Simulation summary

crystal, method, remark, harmonic Gibbs free energy of adsorption at 10 Pa and 200 °C [eV], harmonic Gibbs free energy of adsorption at 10 Pa and 300 °C [eV], harmonic Gibbs free energy of adsorption at 10 Pa and 400 °C [eV]
adsorbed C2H6 on the Si termination of C49-TiSi2(021) (indexed with a < c < b), r2SCAN+rVV10//rev-vdW-DF2, the same calculation in rev-vdW-DF2 missed its lab check on binding energies, 0.73, 0.91, 1.08
CH3NCH2 adsorbed on Ni/Si-terminated NiSi(111), RPBE//rev-vdW-DF2, the same calculation in rev-vdW-DF2 missed its lab check on binding energies, -0.06, 0.22, 0.50
CH3C(O)CHCCH2/Mo(321), RPBE//rev-vdW-DF2, the same calculation in rev-vdW-DF2 missed its lab check on binding energies, -1.38, -1.05, -0.73
(CH3)2NNH2 adsorbed on Ru(0001), r2SCAN+rVV10//rev-vdW-DF2, the same calculation in rev-vdW-DF2 missed its lab check on binding energies, -0.68, -0.41, -0.14
SiCl2 adsorbed on W(110), RPBE//rev-vdW-DF2, "the same calculation in rev-vdW-DF2 missed its lab check on binding energies; some starts fell apart, so it may be short-lived", -0.82, -0.56, -0.31
Al(CH2CHCH2)(N(CH3)2)2 adsorbate on the Al/Rh-terminated RhAl(110) slab, optB88-vdW//rev-vdW-DF2, the same calculation in rev-vdW-DF2 missed its lab check on binding energies, -1.54, -1.18, -0.83
SiF(CH3)3/Ir(111), rev-vdW-DF2, this method missed its lab check on binding energies, 0.67, 0.89, 1.11
MoO2Br* on the Si-terminated hexagonal MoSi2(10-11) surface, RPBE//rev-vdW-DF2, the same calculation in rev-vdW-DF2 missed its lab check on binding energies, -1.74, -1.44, -1.13